First-principles data

formula  symmetry  functional  result
TaCs2Cl6  Fm-3m  SevenNet-l3i5 (machine-learned potential)  Hill-averaged shear modulus GH 2.89 GPa; VRH-averaged elastic modulus E 7.83 GPa; C11 11.73 GPa; C12 7.59 GPa; C44 3.62 GPa; Poisson's ratio (Hill) 0.354
zinc metasilicate (ZnSiO3)  R32  MACE-MPA-0 (machine-learned potential)  Hill-averaged shear modulus GH 77.76 GPa; VRH-averaged elastic modulus E 207.1 GPa; C11 315.0 GPa; C12 191.9 GPa; C13 102.8 GPa; C33 417.8 GPa